First-principles data

Within r²SCAN, Ni incorporated on the Pt sublattice in tetragonal Pt$_{2}$CuAl$_{3}$ in #115 (1/8 substitution) is found to have a density of states within about 0.4 eV of the Fermi level of 0.382 states/eV per atom.

Ta15MoSi8 in Imm2 was studied in LDA, where its density of states within about 0.4 eV of the Fermi level equals 0.628 states/eV per atom.

Zr3Ti3Ge2Si in P31m was studied in PBEsol, where its density of states within about 0.4 eV of the Fermi level equals 0.738 states/eV per atom.

Sn incorporated on the Si sublattice (site 2 of 3) in tetragonal Y$_{2}$RuIr$_{3}$Si$_{4}$ in #115 (1/16 substitution) was studied in HSE12s, where its density of states within about 0.4 eV of the Fermi level equals 0.386 states/eV per atom.

Within HSE06, a neutral vanadium monovacancy (10-fold site) in triclinic ordered Zr$_{0.5}$Ti$_{0.5}$VSi$_{4}$ in #1 (cell size N$_{atoms}$ = 36) is found to have a density of states within about 0.4 eV of the Fermi level of 0.281 states/eV per atom.

Within HSE06, P incorporated on the C sublattice (next to 2 Nb, 2 Ta and 2 Ti) in tetragonal ordered TiTa$_{0.5}$Nb$_{0.5}$C$_{2}$ in #139 (1/16 substitution) is found to have a density of states within about 0.4 eV of the Fermi level of 0.226 states/eV per atom.

Within HSE06, neutral interstitial H in monoclinic Au$_{8}$Cu$_{3}$ in #12 (cell size N$_{atoms}$ = 33) is found to have a density of states within about 0.4 eV of the Fermi level of 0.233 states/eV per atom.

Fe incorporated on the vanadium sublattice in spinel Mg$_{2}$VO$_{4}$ (1/4 substitution) was studied in r²SCAN+SOC, where its density of states within about 0.4 eV of the Fermi level equals 0.255 states/eV per atom, its net spin moment of the cell equals 6.998 μB, its largest spin moment on one atom equals 4.043 μB and its largest orbital moment on one atom, in size equals 0.016 μB.

Within OFR2, Sr2CaPd4Sb3 in P-4m2 is found to have a density of states within about 0.4 eV of the Fermi level of 0.453 states/eV per atom.

Within PBEsol, a neutral N vacancy in Ba4Zn4N in I4/mmm (36-atom cell) is found to have a density of states within about 0.4 eV of the Fermi level of 0.738 states/eV per atom.

A neutral Ti-on-Ir antisite in cubic ZrTiMoIr in #216 (cell size N$_{atoms}$ = 32) was studied in MS-B86bl, where its density of states within about 0.4 eV of the Fermi level equals 0.666 states/eV per atom.

A neutral Al-on-P antisite in NiAs-type AlP in P63/mmc (72-atom cell) was studied in HSE06, where its density of states within about 0.4 eV of the Fermi level equals 0.101 states/eV per atom.

Within HSE06, Zn incorporated on the Cu sublattice (next to 8 Al and 2 Ru) in tetragonal RuIrCu$_{2}$Al$_{8}$ in #89 (1/8 substitution) is found to have a density of states within about 0.4 eV of the Fermi level of 0.368 states/eV per atom.

Within r²SCAN, tetragonal ordered Hf$_{0.25}$Zr$_{0.25}$Ti$_{0.5}$N in #99 is found to have a density of states within about 0.4 eV of the Fermi level of 0.385 states/eV per atom.

Mg substituting for Pb in Zr5Pb3Sb in P63/mcm (1 in 12) was studied in LDA, where its density of states within about 0.4 eV of the Fermi level equals 0.619 states/eV per atom.

Within r²SCAN, P substituting for Sb (8-fold site) in Zr5Sb4 in P63/mcm (1 in 16) is found to have a density of states within about 0.4 eV of the Fermi level of 0.539 states/eV per atom.

A neutral Pd vacancy (next to 2 Ag, 8 Pd and 2 Pt) in PtPd6Ag in P4/mmm (32-atom cell) was studied in r²SCAN, where its density of states within about 0.4 eV of the Fermi level equals 1.417 states/eV per atom.

Within PBEsol, a neutral Nb-on-Pt antisite in tetragonal Nb$_{6}$WPt in #139 (cell size N$_{atoms}$ = 32) is found to have a density of states within about 0.4 eV of the Fermi level of 0.812 states/eV per atom.

A neutral He interstitial in ZrTaMo14 in Cmmm (32-atom cell) was studied in r²SCAN, where its density of states within about 0.4 eV of the Fermi level equals 0.535 states/eV per atom.

A neutral Al-on-Zn antisite in tetragonal WZnAl$_{2}$ in #119 (cell size N$_{atoms}$ = 36) was studied in PBEsol, where its density of states within about 0.4 eV of the Fermi level equals 0.189 states/eV per atom.

A neutral Ag vacancy in BaLa3Ag4 in P4/mmm (32-atom cell) was studied in r²SCAN+SOC, where its density of states within about 0.4 eV of the Fermi level equals 0.931 states/eV per atom.

Within PBEsol, triclinic Mg$_{7}$InCu$_{2}$Ga$_{2}$ in #1 (middle dopant pair) is found to have a density of states within about 0.4 eV of the Fermi level of 0.351 states/eV per atom.

Within AM05, Sr incorporated on the Ba sublattice in cubic BaAu$_{4}$Bi in #216 (25% Sr doping) is found to have a density of states within about 0.4 eV of the Fermi level of 0.318 states/eV per atom.

Pb incorporated on the Ag sublattice in rhombohedral Ag$_{2}$GaAl$_{4}$ in #166 (1/8 substitution) was studied in PBEsol, where its density of states within about 0.4 eV of the Fermi level equals 0.324 states/eV per atom.